r2SCAN+rVV10 run on P4/mmm Sr2Nb5O9(001) on F-43m NbFeSb(100) (remark: this method failed a lab check: work of separation) finished: work of separation = 1.94 J/m2